Simulation summary

According to r2SCAN+rVV10, SnHg4Se4Te (R3m) has a lowest zone-center optical phonon frequency (negative if imaginary) of 16.55 cm^-1.
At the DFT-PBEsol level, Ga4AlN2As3 (R3m) shows a lowest zone-center optical phonon frequency (negative if imaginary) of 44.31 cm^-1.
At the PET-OMat-S (machine-learned potential) level, In4GaAsBi4 (R3m) (remark: metallic, and in good metals electrons carry most of the heat; the lattice part leaves out scattering by electrons, so may be too high) shows a lowest zone-center optical phonon frequency (negative if imaginary) of 13.72 cm^-1, a lattice thermal conductivity (κxx + κyy + κzz)/3 at 300 K of 2.539 W m⁻¹ K⁻¹, a phonon thermal conductivity perpendicular to the c-axis at 300 K of 2.795 W m⁻¹ K⁻¹, a κL,c(300 K) of 2.028 W m⁻¹ K⁻¹ and a lattice thermal conductivity (κxx + κyy + κzz)/3 at 300 K with one isotope per element of 2.542 W m⁻¹ K⁻¹.
According to PET-OMAD-S (machine-learned potential), Sn7Se2Te5 (C2/m) (shear strain of +4.5% between the [100] and [010] directions) has a lowest zone-center optical phonon frequency (negative if imaginary) of -31.59 cm^-1.
According to r2SCAN+D3(BJ), ZrTiSe4 (P2/m) (-2% uniaxial strain along [010]) has a lowest zone-center optical phonon frequency (negative if imaginary) of -67.43 cm^-1.
At the DFT-PBEsol level, GaAl2N2P (Cm) shows a lowest zone-center optical phonon frequency (negative if imaginary) of 153.8 cm^-1.
At the SevenNet-0 (machine-learned potential) level, InGa2AlSb2As2 (Cm) (-2% uniaxial strain along [001]) shows a lowest zone-center optical phonon frequency (negative if imaginary) of 51.10 cm^-1.
At the r2SCAN+D3(BJ)-ATM level, K3Ta2AsO9 (P-3m1) shows a lowest zone-center optical phonon frequency (negative if imaginary) of 164.2 cm^-1, an ε∞ (isotropic average) of 4.657, a n∞ (orientational average) of 2.158 and a double refraction (ne − no) of -0.004.
According to SevenNet-0 (machine-learned potential), Ir2PdLi3 (Cmmm) (using the Ir2PdZn3 cell parameters) has a lowest zone-center optical phonon frequency (negative if imaginary) of 37.67 cm^-1.
According to DFT-PBEsol, V3Mo5 (Im-3m) has a lowest zone-center optical phonon frequency (negative if imaginary) of 188.1 cm^-1, an electron-phonon mass enhancement parameter λ of 0.264 and an electron mean free path λ (300 K) of 15.11 nm.
According to DFT-PBEsol, Tl2SnMg2Te4 (C2/m) has a lowest zone-center optical phonon frequency (negative if imaginary) of 28.88 cm^-1.
At the PBEsol+D3(BJ) level, Cd2Al2Se3Te2 (P-3m1) shows a lowest zone-center optical phonon frequency (negative if imaginary) of 28.42 cm^-1.
At the DFT (r2SCAN) level, MnCdZnO3 (P-3m1) (remark: not the ground state) shows a lowest zone-center optical phonon frequency (negative if imaginary) of 51.47 cm^-1.
According to DFT (r2SCAN), Ba2IrZnO6 (Fm-3m) (ε_biax = +2% in the (001) plane, all other strains zero) (remark: not the ground state) has a lowest zone-center optical phonon frequency (negative if imaginary) of 98.15 cm^-1.
At the AM05 level, Cs2MgH4 (I4/mmm) (+1.6% axial strain along [100] at fixed cross-section) shows a lowest zone-center optical phonon frequency (negative if imaginary) of 59.12 cm^-1.
According to rVV10, Ti3Te2 (I4/mmm) (using the Hf3Te2 cell parameters) has a lowest zone-center optical phonon frequency (negative if imaginary) of 48.62 cm^-1.
According to vdW-DF2, Mg2AsCl (P4/mmm) has a lowest zone-center optical phonon frequency (negative if imaginary) of 51.67 cm^-1.
At the DFT-PBEsol level, TaTiWMo (F-43m) shows a lowest zone-center optical phonon frequency (negative if imaginary) of 161.2 cm^-1, an electron-phonon mass enhancement parameter λ of 0.687 and an electron mean free path λ (300 K) of 4.780 nm.
According to DFT-PBEsol, Ba2CaB2Se4S2 (P-1) has a lowest zone-center optical phonon frequency (negative if imaginary) of 43.07 cm^-1, an ε∞ (isotropic average) of 5.701 and a n∞ (orientational average) of 2.388.
At the PET-MAD-S 1.6 (machine-learned potential) level, LaAu2Si2 (I4/mmm) shows a lowest zone-center optical phonon frequency (negative if imaginary) of 49.07 cm^-1.
At the hybrid DFT (HSE06) level, ordered Al0.25Sc0.25In0.5N (Cmmm) shows a lowest zone-center optical phonon frequency (negative if imaginary) of 88.92 cm^-1.
According to HISS, Ca2RuNiGe2 (P-4m2) has a lowest zone-center optical phonon frequency (negative if imaginary) of 143.5 cm^-1.
At the DFT (r2SCAN) level, Ni3SnN (Pm-3m) (+3% biaxial strain in the (111) plane, other dimensions held) shows a lowest zone-center optical phonon frequency (negative if imaginary) of -72.57 cm^-1.
According to DFT (r2SCAN), BaSiN2 (I-42d) has a lowest zone-center optical phonon frequency (negative if imaginary) of 82.48 cm^-1, an ε∞ (isotropic average) of 5.596, a n∞ (orientational average) of 2.365 and a double refraction (ne − no) of -0.087.
According to DFT (r2SCAN), Sn2F3Cl (Cmcm) has a lowest zone-center optical phonon frequency (negative if imaginary) of -58.76 cm^-1, an ε∞ (isotropic average) of 3.596 and a n∞ (orientational average) of 1.896.
At the rigid-ion Morse (force field) level, pyrite-type tin dioxide (shear strain of +1.5% between the [110] and [001] directions) shows a lowest zone-center optical phonon frequency (negative if imaginary) of 125.6 cm^-1.
At the DFT (r2SCAN) level, Ru2Al3 (I4/mmm) (-1% [100] uniaxial strain) shows a lowest zone-center optical phonon frequency (negative if imaginary) of 149.0 cm^-1.
At the DFT-PBEsol level, Ta7Mo (Cmmm) (ε_biax = -2.4% in the (010) plane, all other strains zero) shows a lowest zone-center optical phonon frequency (negative if imaginary) of 105.3 cm^-1.
According to hybrid DFT (HSE06), ZrMnCoGe (F-43m) (+3% biaxial strain in the (001) plane, other dimensions held) has a lowest zone-center optical phonon frequency (negative if imaginary) of 168.8 cm^-1.
At the HSEsol level, K3O4Br (I4/mmm) shows a lowest zone-center optical phonon frequency (negative if imaginary) of -136.9 cm^-1.
According to PET-MAD-S 1.6 (machine-learned potential), ordered Hg0.75Cd0.25Se0.5Te0.5 (R3m) has a lowest zone-center optical phonon frequency (negative if imaginary) of 16.13 cm^-1.
At the DFT (r2SCAN) level, MgScPtZn (F-43m) shows a lowest zone-center optical phonon frequency (negative if imaginary) of 89.08 cm^-1, an electron-phonon mass enhancement parameter λ of 0.428 and an electron mean free path λ (300 K) of 6.658 nm.